{"compound": "saddle point for the gas-phase In(CH3)3 + SiH2I2 → In(CH3)2I + SiH2ICH3 ligand-exchange reaction", "system": "reaction path with 2S+1 = 1", "method": "ωB97X-D3(BJ)", "interatomic distance R(In-C) of the cleaving bond [Å]": 2.40, "order of the breaking indium-carbon bond from Mayer analysis": 0.42, "interatomic distance R(Si-I) of the cleaving bond [Å]": 2.52, "order of the breaking silicon-iodine bond from Mayer analysis": 0.89, "In-I distance (forming bond) [Å]": 2.83, "Mayer bond order of the forming In-I bond": 0.46}
{"compound": "H/Si(001)-(2×1) (fully covered apart from the reacting sites)", "system": "band of the Si-Cl stretch of Cl bonded to Si (mixed with the antisymmetric Si-C stretch of C bonded to four Si; skeletal bend at C bonded to four Si; the higher in wavenumber of 2 such; one mode per cell) at the reacting site after the step SiH2Cl2(g) → SiH2Cl* + Cl* (at the two atoms of one dimer (bare Si and bare C)), lateral cell size 2.4 nm²", "method": "r²SCAN+rVV10", "remark": "the product may have lower forms", "harm. freq. [cm-1]": 591, "harmonic frequency with H replaced by D [cm-1]": 565}
{"compound": "reaction IrH(PF3)4(g) + 23/2 H2O(g) → Ir(s) + 23/4 O2(g) + 4 PH3(g) + 12 HF(g)", "method": "optB88-vdW//rev-vdW-DF2", "remark": "this method missed its lab check, putting depositions too far uphill", "reaction energy (electronic) [eV]": 35.57, "Gibbs reaction energy at 200 °C, all gases at 1 bar each [eV]": 27.68, "Gibbs reaction energy at 300 °C, all gases at 1 bar each [eV]": 26.34, "Gibbs reaction energy at 400 °C, all gases at 1 bar each [eV]": 24.99}
{"compound": "gaseous AsCl2Br", "system": "name: bromodichloroarsine", "method": "CCSD(T)//ωB97X-D3(BJ)", "IE_v [eV]": 10.49}
{"compound": "near-interface Ge dangling bond with three Ge back-bonds at Al2O3/Ge(001)", "system": "0.6 Å into the Ge from interface 2, the lower (001) face of Ge against Al2O3, total charge +1, reaction: Ge-H + H on an anion → bare Ge + H2", "method": "DFT-r2SCAN", "remark": "one path at one site in one model; a doubtful saddle; no saddle lies above both ends; a lower spin state wasn't relaxed; not checked against measurements", "reverse barrier [eV]": 0.00}
{"compound": "vacant O site near the boundary between non-crystalline Al2O3 and non-crystalline InGa3Zn2O8", "system": "site in the amorphous Al2O3 film, 5.2 Å off interface 1, CN = 4 (Al)", "method": "DFT-HSE06", "remark": "one site in one model; a lower structure may be missing; this method missed its lab check", "U_eff (q = +1) [eV]": -0.03}
{"compound": "gas-phase reaction Cu(OiPr) → Cu(OH) + propene", "method": "transition-state theory on ωB97M(2)//ωB97M-V", "remark": "not checked against measurements", "lg(k∞/s⁻¹) at T = 200 °C": -12.3, "lg(k∞/s⁻¹) at T = 300 °C": -7.7, "lg(k∞/s⁻¹) at T = 400 °C": -4.5}
{"compound": "a-HfO2 (6.7 OH/nm²)", "system": "reaction O-H* + Hf(MeCp)2Me(OMe) → O-Hf(MeCp)2(OMe)* + CH4 (Hf(MeCp)2Me(OMe) = methoxo(methyl)bis(methylcyclopentadienyl)hafnium) at a full inhibitor layer of acetic acid (bound by AcOH + OH* → C2H3O2* + H2O; 6.7 per nm²), less one molecule per cell,, supercell area 1.19 nm², p_gas = 10 Pa", "method": "transition-state theory on optB88-vdW//r²SCAN+rVV10", "remark": "not checked against measurements; a lower path may exist; a spectator ligand has slipped on or left its metal; a surface atom is drawn up, over an unknown barrier; an unconfirmed saddle; one patch of a glass that a learned potential made; with estimated vibrations", "lg(k/s⁻¹) for the reaction starting from the adsorbed state, 250 °C": -5.8}